Calculated properties

At the B2GP-PLYP-D3(BJ)//ωB97X-D3(BJ) level, the gas-phase ion-pair formation e⁻ + CoCp(CNMe) → Co(CNMe)⁺ + Cp⁻ + e⁻ (CNMe: methyl isocyanide) (remark: not checked against measurements) shows a thermochemical threshold energy at 0 K of 7.77 eV.